{"formula": "CaTlInBr3Cl", "sg": "Cm", "xc": "r2SCAN", "V/N [Å^3/atom]": 34.7}
{"formula": "Ni2Al", "sg": "Cmc21", "case": "external pressure of 5 GPa", "xc": "HSE06", "electronic density of states near the Fermi level (within about 0.2 eV) [states/eV per atom]": 0.391}
{"formula": "HfTaNbMo3", "sg": "Cmm2", "case": "lattice fixed to that of TiTaNbMo3", "xc": "r2SCAN", "nearest-neighbor distance averaged over all atoms [Å]": 2.714, "⟨d⟩ from the Hf site to its 14 NNs [Å]": 2.987}
{"formula": "Zr6PtAg", "sg": "Pm-3", "xc": "MACE-MPA-0 (machine-learned potential)", "bulk modulus B [GPa]": 121}
{"formula": "Mn3PtC", "sg": "P-4m2", "xc": "SevenNet-0 (machine-learned potential)", "remark": "doubtful", "isotropic shear modulus μ (Hill approximation) [GPa]": 51.92, "polycrystalline Young's modulus (Hill) [GPa]": 127.9, "maximum zone-centre vibrational frequency of the computational cell [cm-1]": 550.2, "Poisson's ratio (Hill)": 0.231, "longitudinal wave speed c_L in a polycrystal [km/s]": 3.846, "aggregate shear-wave velocity V_S [km/s]": 2.274}
{"formula": "Ni6In5Sn", "sg": "R32", "xc": "r2SCAN", "enthalpy of formation [eV per atom]": -0.08}
{"formula": "HfPtZn", "sg": "P21/m", "xc": "r2SCAN+SOC", "calculated band gap [eV]": 0.00}
{"formula": "Ta3C2", "sg": "P4/mbm", "xc": "r2SCAN", "mass density [g/cm³]": 15.65, "nearest-neighbor distance averaged over all atoms [Å]": 2.315, "a [Å]": 6.184, "c lattice constant [Å]": 3.146, "average distance between Ta and its 4 nearest neighbours [Å]": 2.374}
{"formula": "Cu2InGaS4", "sg": "I-4", "xc": "DD-RSH-CAM", "calculated band gap [eV]": 2.25}
{"formula": "MoCl6", "sg": "P-31m", "case": "external pressure of 2 GPa", "xc": "optB86b-vdW", "calculated direct band gap [eV]": 0.776}
{"formula": "Mg2CoCu3", "sg": "R-3m", "xc": "PET-OMat-S (machine-learned potential)", "enthalpy of formation [eV per atom]": -0.04}
{"formula": "Ba2ZnF6", "sg": "P-3m1", "xc": "DD-PBE0", "calculated direct band gap [eV]": 10.87}